With r2SCAN+rVV10, we obtain for the reaction [C5H13O2Si]* + Ru(tmm)(CO)3 → [C5H13O2Si]Ru(tmm)(CO)2* + CO (Ru(tmm)(CO)3 = tricarbonyl(trimethylenemethane)ruthenium) at a full inhibitor layer of trimethoxy(propyl)silane (bound by Si(nPr)(OMe)3 + H* → SiC5H13O2* + CH4O; 1.8 per nm²) on O-terminated TiN(111) with 1 ML O on the sites of the next N layer and H on 1/3 of the O atoms (1.62 nm² supercell) a d(Ru–O) of the reacting pair at the TS of 2.91 Å and a d(Ru–C) of the reacting pair at the TS of 2.92 Å.
With r2SCAN+rVV10, we obtain for the reaction [C5HF6O2]* + Ru(tmm)(CO)3 → [C5HF6O2]Ru(tmm)(CO)2* + CO (Ru(tmm)(CO)3 = tricarbonyl(trimethylenemethane)ruthenium) at a full inhibitor layer of hexafluoroacetylacetone (enol) (bound by Hhfac → C5HO2F6* + ½ H2; 2.7 per nm²) on bare (111) face of copper (1.48 nm² supercell) (remark: an unconfirmed saddle) a d(Ru–O) of the reacting pair at the TS of 2.58 Å and a d(Ru–C) of the reacting pair at the TS of 2.75 Å.
With r2SCAN+rVV10, we obtain for the reaction [C4H7O]* + Ru(chd)(CO)3 → [C4H7O]Ru(chd)(CO)2* + CO (Ru(chd)(CO)3 = tricarbonyl(1,3-cyclohexadiene)ruthenium) at a full inhibitor layer of butanal (bound by butanal → C4H7O* + ½ H2; 3.8 per nm²) on bare (0001) face of ruthenium (1.57 nm² supercell) (remark: an unconfirmed saddle) a d(Ru–O) of the reacting pair at the TS of 2.71 Å and a d(Ru–C) of the reacting pair at the TS of 2.83 Å.
With r2SCAN+rVV10, we obtain for the reaction Ru(tmm)(CO)3 → Ru(tmm)(CO)2* + CO (Ru(tmm)(CO)3 = tricarbonyl(trimethylenemethane)ruthenium) at a full inhibitor layer of HCOOH (bound by HCOOH + OH* → CHO2* + H2O; 4.1 per nm²) on amorphous SiO2 surface with an OH density of 4.1 nm⁻² (1.45 nm² supercell) (remark: an unconfirmed saddle; one patch of a glass that a learned potential made; the slab has a lower form) a d(Ru–O) of the reacting pair at the TS of 2.82 Å and a d(Ru–C) of the reacting pair at the TS of 2.94 Å.
Calculations on the reaction [C4H8O]* + Ru(tmm)(CO)3 → [C4H8O]Ru(tmm)(CO)2* + CO (Ru(tmm)(CO)3 = tricarbonyl(trimethylenemethane)ruthenium) at a full inhibitor layer of butanal (bound by butanal → C4H8O*; 0.9 per nm²) on a-Si3N4 surface bearing 4.3 NH2 groups and 4.3 NH groups per nm² (1.16 nm² supercell) with r2SCAN+rVV10 (remark: a spectator ligand has slipped on or left its metal; one patch of a glass that a learned potential made; the slab has a lower form) yield a d(Ru–O) of the reacting pair at the TS of 2.48 Å and a d(Ru–C) of the reacting pair at the TS of 2.72 Å.
With r2SCAN+rVV10, we obtain for the reaction [C2H3O2]* + Ru(tmm)(CO)3 → [C2H3O2]Ru(tmm)(CO)2* + CO (Ru(tmm)(CO)3 = tricarbonyl(trimethylenemethane)ruthenium) at a full inhibitor layer of acetic acid (bound by AcOH + OH* → C2H3O2* + H2O; 6.7 per nm²) on amorphous HfO2 with 6.7 OH per nm² (1.19 nm² cell) (remark: an unconfirmed saddle; one patch of a glass that a learned potential made) a d(Ru–O) of the reacting pair at the TS of 2.63 Å and a d(Ru–C) of the reacting pair at the TS of 2.62 Å.
Calculations on the reaction Ru(tmm)(CO)3 → Ru(tmm)(CO)2* + CO (Ru(tmm)(CO)3 = tricarbonyl(trimethylenemethane)ruthenium) at a full inhibitor layer of 3-hexyne (bound by hexyne + H* → C6H11*; 2.8 per nm²) on OH-covered Cu2O(100) (5.6 bridging OH per nm²), a model for native Cu oxide (1.43 nm² supercell) with r2SCAN+rVV10 (remark: an unconfirmed saddle) yield a d(Ru–O) of the reacting pair at the TS of 2.91 Å and a d(Ru–C) of the reacting pair at the TS of 2.90 Å.